DFT results

A C atom (in C6H15InN; bonded to 3 H and In) of the adsorbed product of the step O-H* + InMe2(dmp) → O-InMe(dmp)* + CH4 (dmp = 3-dimethylaminopropyl) on hydroxylated wurtzite ZnO(0001) (5.6 bridging OH/nm²) (coverage 0.92 per nm²) was studied in r2SCAN+rVV10 (remark: the slab has an unscreened polarization field; the product may have lower forms), where its bond length C-H equals 1.09 Å, its bond length C-In equals 2.17 Å and its height above the adsorbate-free surface's top heavy atom equals 2.7 Å.